InGaZnO$_4$ in a low-density amorphous state at 5.53 g/cm³, Zn atom (neighbours O at 1.82, 1.84 and 2.01 Å; nearest metal Zn at 2.90 Å; 2.44 Å from the defect) at an O vacancy (charge +2; the missing O was bonded to 2 Ga and 2 Zn; nearest metals Zn at 2.1 Å, Ga at 2.3 Å, Ga at 2.4 Å, Zn at 2.4 Å and Ga at 2.9 Å)
functional: HSE06 on r2SCAN geometries
remark: such values missed their lab check; a learned potential made the glass; the sign means little, as η is near 1
⁶⁷Zn quadrupole coupling constant (C_Q): 51.1 MHz
EFG asymmetry parameter η: 0.95